Within rev-vdW-DF2, Ru(CH3CH) adsorbed on Ru(10-11) is found to have a shortest bond from adsorbate Ru to surface Ru of 2.42 Å, a shortest bond from adsorbate C to surface Ru of 2.08 Å, a shortest bond from adsorbate H to surface Ru of 1.80 Å, a Ru-C bond length within the adsorbate of 2.03 Å, a longest C-H bond length within the adsorbate of 1.23 Å and a C-C bond length within the adsorbate of 1.52 Å.
Within HSE06 (relaxed in HSE06) + transition-state theory with r2SCAN prefactors, oxygen vacancy in amorphous indium–gallium–zinc oxide (In:Ga:Zn atomic ratio 2:1:1) (171-atom sample no. 7) (remark: a learned potential made the glass; not checked against measurements; corrected for the glass's own relaxation) is found to have a log10 of the defect's diffusivity in cm²/s (charge +2, at 100 °C) of -18.1, a log10 of the defect's diffusivity in cm²/s (charge +2, at 200 °C) of -14.6, a log10 of the defect's diffusivity in cm²/s (charge +2, at 300 °C) of -12.4 and a log10 of the defect's diffusivity in cm²/s (charge +2, at 400 °C) of -10.9.
An In atom (neighbours O at 2.09, 2.12, 2.15, 2.20 and 2.32 Å; nearest metal Zn at 2.86 Å; 3.5 Å from the defect) at interstitial H (charge +1; as a hydroxyl; nearest metals Zn at 2.3 Å, Zn at 2.5 Å, Zn at 2.5 Å, In at 2.6 Å and In at 2.7 Å) in amorphous In-Ga-Zn-O (In:Ga:Zn = 3:1:2) was studied in LAK ΔSCF on r2SCAN geometries (remark: not checked against measurements; a learned potential made the glass; without the cell's charged background, about 0.2 eV higher per unit of positive charge), where its core-level In 3d binding-energy shift (relative to its element's mean in the defect-free film) equals 0.23 eV.
The vacancy-magnesium pair (V(O)–Mg(Al)) in α-Al2O3 (in its lowest form at each charge) was studied in r2SCAN (remark: not checked against measurements), where its lowest principal value of the elastic dipole (positive if it expands the crystal) (charge +1, Fermi level at the valence band top) equals 3.8 eV, its middle principal value of the elastic dipole (positive if it expands the crystal) (charge +1, Fermi level at the valence band top) equals 8.5 eV and its highest principal value of the elastic dipole (positive if it expands the crystal) (charge +1, Fermi level at the valence band top) equals 14.1 eV.